Computed values

At the CCSD(T)//ωB97X-D3(BJ) level, the gas-phase dissociation ZnH(NEtMe) → Zn(NEtMe) + H (remark: not checked against measurements) shows a bond dissociation energy at 0 K of 3.52 eV.

According to r²SCAN+rVV10, the reaction Si-O + NH3 → Si-NH2 + H-O of one molecule with one Si-O bond in amorphous SiO_x network with stoichiometry x = 1.75 (represented by Si<sub>40</sub>O<sub>70</sub>) (at the top of the barrier, for one 1.63 Å bond picked for a low TS, first shell of attacked Si: 4 O, of leaving O: 2 Si, angle at that O: 137°) (remark: the glass is a bond-switching model) has a Bader charge of the attacked Si of 3.23 e, a Bader charge of the leaving O of -1.52 e, a Bader charge of the molecule's N of -1.54 e and a Bader charge of the transferred H of 0.59 e.

According to HSE06-D3(BJ)//r²SCAN+rVV10, the reaction MoOF4 → MoOF3* + F* on non-crystalline Ta<sub>2</sub>O<sub>5</sub> with 4.7 surface OH groups per square nanometer (1.27 nm² of surface per supercell) (remark: r2SCAN+rVV10 missed its lab check on barriers; includes a surface proton's move; one patch of a glass that a learned potential made; the slab has a lower form) has an activation barrier (from the adsorbed state) of 0.71 eV.

According to HSE06 + Boltzmann transport with a constant mean free path, Ni3N (P6322) (r2SCAN structure) (remark: the same calculation in r2SCAN missed its lab check; so anisotropic that a polycrystal's value can lie far from the mean) has an ordinary weak-field Hall coefficient at 295 K (negative if electron-like) (field along a) of 2.38 ×10⁻¹⁰ m³/C, an ordinary weak-field Hall coefficient at 295 K (negative if electron-like) (field along c) of 4.69 ×10⁻¹⁰ m³/C and an ordinary weak-field Hall coefficient at 295 K (negative if electron-like) (averaged over directions) of 3.15 ×10⁻¹⁰ m³/C.

According to LDA on r²SCAN+rVV10 geometries, a free-standing (110) film of 8 cation layers cut from polar orthorhombic (Pca21) ZrO2 (polar axis c, with 3 NH3 taken up on each face per 37 Å² cell) (remark: not checked against measurements; some molecules are loosely bound and turn easily; sensitive to the arrangement of H) has a magnitude of the difference between its faces' vacuum levels of 0.01 eV.

According to optB88-vdW on rev-vdW-DF2 geometries, an ordered monolayer of the phosphonic acid C6H6F9O3P (R-PO(OH)2 → RPO3H* + H*, R = 1H,1H,2H,2H-perfluorohexyl, H* on a surface anion) on bare monoclinic HfO2(-111) (2.29 molecules per nm², 1 per cell) (remark: this kind of calculation missed its lab check; such changes were mostly too negative; protons moved, so the layer isn't quite the equation's product) has a change in work function on coating (the step in the vacuum level, with no band bending) of 0.01 eV.

According to rev-vdW-DF2, the band of the Si-H stretch of SiH2 bonded to two Si (the lower in wavenumber of 2 such; one mode per cell) at the reacting site before the step H* + H* → H2(g) (with one atom from each of two neighbouring top atoms that aren't dimerised (SiH-H and GeH-H); each site atom also has an outer H) on H-covered Si(001)-2×1 (2.4 nm² cell) has a mean length of the stretching bonds of 1.505 Å.

According to r²SCAN with HSE06 band edges, Mg on Ce's site in ceria (CeO2) (Fm-3m) (with the pure elements as reservoirs) (remark: not checked against measurements) has a formation energy with Fermi level in mid gap of 7.02 eV and a most stable charge with Fermi level in mid gap of -2 e.

At the r²SCAN+rVV10 level, Mo(100) + 15.2 Cl/nm² (adsorbed on the bare surface) (periodic surface cell, 0.79 nm² in area) (remark: a rebuilt layer, which a real surface needn't reach; r2SCAN+rVV10's magnetism here may be an artefact) shows a mean Bader charge (added Cl bonded to 4 Mo) of -0.59 e and a mean Cl-Mo bond length (added Cl bonded to 4 Mo) of 2.628 Å.

According to r²SCAN on r²SCAN+rVV10 geometries, a C atom (bonded to 3 H and Al; one of 2 alike) of intact adsorbed AlMe2(OiPr) on bare TiN(100) (coverage 0.86 per nm²) (remark: the hole is probably overscreened in this small cell) has a Bader charge of C (with the core hole, counting its charge) of -1.39 e and an adsorbate's gain of Bader electrons with the core hole (which overstates the charge transfer) of 0.44.

According to optB86b-vdW, a 0°-aligned SnSe<sub>2</sub>-on-ZrSe<sub>2</sub> heterobilayer in the AbC AbC registry (atomic planes listed from the bottom, A/B/C for anions, layers strained to share one in-plane unit cell) (remark: not checked against measurements) has an electrostatic potential step (vacuum above minus below) of -36.2 mV, an interlayer shear mode of rigid layers of 16.4 cm-1 and an interlayer breathing mode of rigid layers of 30.5 cm-1.

At the r²SCAN-D4//ωB97X-D3(BJ) level, the gas-phase ion-pair formation e⁻ + SnMe2(SiH3) → SnMe(SiH3)⁺ (rearranged) + CH3⁻ + e⁻ (remark: not checked against measurements) shows a thermochemical threshold energy at 0 K of 8.97 eV.

According to PBEsol, the polar Pca2₁ phase of ZrO<sub>2</sub> with 6.25 cat.% Si (one Zr<sub>30</sub>Si<sub>2</sub>O<sub>64</sub> quasi-random supercell as a single-domain (111) film, equibiaxial strain of -1%, Voigt axes set with 1 on the long axis and 3 on the polarization vector counted from the fluorite structure) (remark: not checked against measurements) has an elastic constant C11 of 310 GPa, an elastic constant C22 of 349 GPa, an elastic constant C33 of 360 GPa, an elastic constant C23 of 121 GPa, an elastic constant C13 of 104 GPa and an elastic constant C12 of 119 GPa.

At the r²SCAN molecular dynamics level, a recoiling N atom in Si<sub>3</sub>N<sub>4</sub> (β-Si<sub>3</sub>N<sub>4</sub> structure, PKA off the threefold axes with 3 Si neighbors, 182-atom supercell, 0 K, recoil direction [0.21 -0.78 0.57 1], 27° from the direction to a bonded neighbor, impact parameter 0.8 Å with the Si atom 1.5 Å ahead, single trajectory, PKA energy 24.8 eV) shows a kinetic energy of the struck atom (at 2.49 fs) of 19.83 eV, a kinetic energy of the struck atom (at 3.91 fs) of 12.92 eV, a kinetic energy of the struck atom (at 5.73 fs) of 8.36 eV, a kinetic energy of the struck atom (at 7.79 fs) of 9.54 eV, a kinetic energy of the struck atom (at 11.76 fs) of 8.18 eV and a kinetic energy of the struck atom (at 17.49 fs) of 5.62 eV.

According to r²SCAN+rVV10, Al on Pd(111) in pseudomorphic registry has a biaxial misfit strain (positive if stretched) (against its own fcc (111)) of -2.5 %.

According to DD-PBE0, one N atom replacing one O atom in amorphous In-Ga-Zn oxide (In:Ga:Zn atomic ratio 4:1:1) (O site, defect-free cell: d(O–Ga) = 2.00 Å, d(O–Zn) = 2.07 Å, d(O–In) = 2.27, 2.30 Å) (remark: a learned potential made the glass; not checked against measurements, and a related check on crystals missed; a single hole may be bound too weakly; one site in one model; includes a lasting rearrangement of the glass) has a transition level below conduction band (+1/0) of 0.23 eV, a transition level below conduction band (0/-1) of 0.85 eV, a transition level above valence band (+1/0) of 2.89 eV and a transition level above valence band (0/-1) of 2.26 eV.